DFT results

formula  space group  method  heat of formation [eV atom⁻¹]
BaCaTiNbO6  Pmmm  MACE-MPA-0 (machine-learned potential)  -3.04